DFT results

m-HfO2(001)/a-SiO2 heterostructure, O vacancy (charge +2; 1.9 Å into the amorphous SiO2 from the interface; nearest its centre are O at 2.3 Å, O at 2.6 Å and Si at 2.6 Å) in a stack; PBEsol on HSE06 geometries (remark: atoms' shifts narrowly missed their lab check; one small model of the interface; includes a wider rearrangement of the stack); initial-state O 1s XPS shift produced by the defect at a single atomic site 3.9 Å from its center: 0.17 eV; initial-state Si 2p XPS shift produced by the defect at a single atomic site 3.9 Å from its center: 0.67 eV; initial-state Si 2p XPS shift produced by the defect at a single atomic site 4.0 Å from its center: 0.60 eV; initial-state O 1s XPS shift produced by the defect at a single atomic site 4.1 Å from its center: 0.28 eV; initial-state Si 2p XPS shift produced by the defect at a single atomic site 4.2 Å from its center: 0.48 eV
o-hafnium oxide [Pca21], pair made of magnesium substituting for hafnium and zirconium substituting for hafnium, in its lowest form at each charge; r2SCAN (remark: its two charges lie on unlike sites or axes; not checked against measurements); (2-/0) transition level above the valence band: 0.51 eV; rate of change with pressure of E_T − E_V for the (0/-2) level: 0 meV/GPa; pressure coefficient of E_C − ε(0/-2): 11 meV/GPa